First-principles data

Compound  Space group  Case  Method  Result
Cs2K3NaH4Cl2  C2  -  r2SCAN meta-GGA  lowest optical-branch frequency at the BZ center (negative for an imaginary mode) 38.39 cm-1; average high-frequency dielectric constant 2.339; directionally averaged long-wavelength refractive index 1.530
SrCu2O2  I41/amd  -0.8% uniaxial strain along [110]  DFT (PBEsol)  lowest optical-branch frequency at the BZ center (negative for an imaginary mode) 50.54 cm-1; average high-frequency dielectric constant 6.285; directionally averaged long-wavelength refractive index 2.507
La4N2Te3  C2/c  -  r2SCAN meta-GGA  lowest optical-branch frequency at the BZ center (negative for an imaginary mode) 54.37 cm-1
Pt4AlGa3Ge4  P-43m, #215  uniaxial [001] strain of -1%  CHGNet 0.3.0 (machine-learned potential)  lowest optical-branch frequency at the BZ center (negative for an imaginary mode) -44.90 cm-1
MoVC  I-42d, #122  -  DFT (PBEsol)  lowest optical-branch frequency at the BZ center (negative for an imaginary mode) -113.0 cm-1
Cs5AuBr4  I4/mmm, #139  -  r2SCAN meta-GGA  lowest optical-branch frequency at the BZ center (negative for an imaginary mode) 12.53 cm-1; average high-frequency dielectric constant 2.660; directionally averaged long-wavelength refractive index 1.631; refractive index difference ne − no -0.018
MgLu2HfO6  R-3, #148  -  DFT (PBEsol)  lowest optical-branch frequency at the BZ center (negative for an imaginary mode) 109.3 cm-1; average high-frequency dielectric constant 4.171; directionally averaged long-wavelength refractive index 2.042; refractive index difference ne − no -0.251
Sc2PbSnO6  R3, #146  biaxially strained by +3% in the (0001) plane  r2SCAN meta-GGA  lowest optical-branch frequency at the BZ center (negative for an imaginary mode) 74.79 cm-1